compound; system; method; remark; result
hydroxylated monoclinic HfO2(-111), with 2.3 terminal OH and 2.3 bridging OH per nm²; "bis(ethylcyclopentadienyl)ruthenium adsorbed on a full inhibitor layer of (dimethylamino)trimethylsilane (bound by SiMe3(NMe2) + H* → SiC3H9* + C2H7N; 3.1 per nm²), less one molecule per cell,, 1.31 nm² cell, gas at 10 Pa"; transition-state theory on HSE06-D3(BJ)//r²SCAN+rVV10; "not checked against measurements; the reference layer relaxed to a lower form; with estimated vibrations"; log10 of the equilibrium fractional coverage by the intact molecule, ignoring reactions (250 °C) -7.5
a-SiO2 (4.1 OH/nm²); "TiBr4 adsorbed on a full inhibitor layer of (dimethylamino)trimethylsilane (bound by SiMe3(NMe2) + H* → SiC3H9* + C2H7N; 2.8 per nm²), 1.45 nm² cell, gas at 10 Pa"; transition-state theory on HSE06-D3(BJ)//r²SCAN+rVV10; "not checked against measurements; one patch of a glass that a learned potential made; the slab has a lower form; with estimated vibrations"; log10 of the equilibrium fractional coverage by the intact molecule, ignoring reactions (400 °C) -8.8
bare copper(110); "HfCl4 adsorbed on a full inhibitor layer of butanethiol (bound by BuSH → C4H9S* + ½ H2; 5.6 per nm²), 1.08 nm² cell, gas at 10 Pa"; transition-state theory on optB88-vdW//r²SCAN+rVV10; "not checked against measurements; with estimated vibrations"; log10 of the equilibrium fractional coverage by the intact molecule, ignoring reactions (250 °C) -9.1
bare tungsten(110); "MoOF4 adsorbed on a full inhibitor layer of butanethiol (bound by BuSH → C4H9S* + ½ H2; 6.1 per nm²), less one molecule per cell,, 1.48 nm² cell, gas at 10 Pa"; transition-state theory on optB88-vdW//r²SCAN+rVV10; "not checked against measurements; it binds more strongly between the inhibitors; the adsorbed precursor is ionized, so this holds only at about one per cell; the reference layer relaxed to a lower form; with estimated vibrations"; log10 of the equilibrium fractional coverage by the intact molecule, ignoring reactions (400 °C) -0.5